{"compound": "LiLa3Ta2O8F4", "space_group": "C2/c", "system": "ion: Bi3+, site: La1", "method": "r2SCAN with spin-orbit coupling, ΔSCF", "Stokes shift of Bi³⁺ [eV]": 1.56}